First-principles data

N2H4 adsorbed on Mo(110) precovered with 6.2 Br per nm², 1.12 nm² cell
functional: rev-vdW-DF2
minimum bond length from adsorbed-species nitrogen to surface molybdenum: 2.27 Å
length of the N–H bond in the adsorbed state: 1.03 Å
internal N-N bond length of the adsorbate: 1.47 Å